Simulation summary

CCSD(T)//ωB97X-D3(BJ) predicts that the gas-phase dissociation triaz → CH3CHNNNCH(CH3)2 + CH3 (parent molecule: the neutral radical of the 1,3-diisopropyltriazenido ligand) (remark: not checked against measurements) has a bond dissociation energy D_0 of 1.09 eV.